With PBEsol, we obtain for the iridium vacancy at the silicon-terminated (011) face of IrSi in the MnP structure (unreconstructed, termination with the lowest surface energy) (remark: the same calculation in r2SCAN missed its lab check on pure metals' adatoms; the perfect crystal would probably distort at 0 K; a lower path may exist; the crystal distorts easily, so it may depend on the cell; may not be converged with the cell's size) a diffusion activation energy Q = E_f + Em along [100], stoichiometric crystal at 300 °C of 3.61 eV and an effective diffusion barrier across [100], formation energy plus migration barrier, stoichiometric crystal at 300 °C of 4.17 eV.

Calculations on Ir_Al–V_Al defect complex in IrAl (Pm-3m) with PBEsol (remark: the same calculation in r2SCAN missed its lab check on diffusion in compounds; pairs of vacancies form at almost no cost in this crystal) yield an Ea of diffusion including the defect formation energy, stoichiometric compound at 300 °C of 4.74 eV.

With r2SCAN, we obtain for rhodium–silicon divacancy in Rh2Si (Pnma) (remark: this method missed its lab check on diffusion in compounds; a lower path may exist) a c-axis diffusion activation energy Q, E_f + Em, stoichiometric composition at 300 °C of 4.05 eV.

Calculations on a single Ca vacancy at the mixed Ca/Si-terminated CaSi(001) surface (CrB type) (ideal bulk termination) with r2SCAN (remark: this method missed its lab check on pure metals' adatoms; its lowest form is Si vacancy plus Si on Ca's site; may not be converged with the cell's size; this ideal face wouldn't be stable in equilibrium; uses lower magnetic states in which it wasn't relaxed) yield a diffusion activation energy Q = E_f + Em along [100], stoichiometric crystal at 300 °C of 2.76 eV.

With r2SCAN, we obtain for a Si-site vacancy (V_Si) in HfSi2 (Cmcm) (remark: this method missed its lab check on diffusion in compounds) a c-axis diffusion activation energy Q, E_f + Em, stoichiometric composition at 300 °C of 0.99 eV.

Calculations on Si_Hf–V_Hf defect complex in HfSi (Pnma) with r2SCAN (remark: this method missed its lab check on diffusion in compounds; a lower path may exist) yield a c-axis diffusion activation energy Q, E_f + Em, stoichiometric composition at 300 °C of 8.52 eV.

With r2SCAN, we obtain for Si_Ru–V_Ru defect complex in Ru2Si (Pnma) (remark: this method missed its lab check on diffusion in compounds; a lower path may exist) a c-axis diffusion activation energy Q, E_f + Em, stoichiometric composition at 300 °C of 3.74 eV.

Calculations on the Si vacancy on Ni/Si-terminated fluorite NiSi2(331) (unreconstructed, termination with the lowest surface energy) with r2SCAN (remark: this method missed its lab check on pure metals' adatoms; which defect holds an off-stoichiometry is unsure; this ideal face wouldn't be stable in equilibrium) yield a diffusion activation energy Q = E_f + Em along [-110], stoichiometric crystal at 300 °C of 2.25 eV and an effective diffusion barrier across [-110], formation energy plus migration barrier, stoichiometric crystal at 300 °C of 2.99 eV.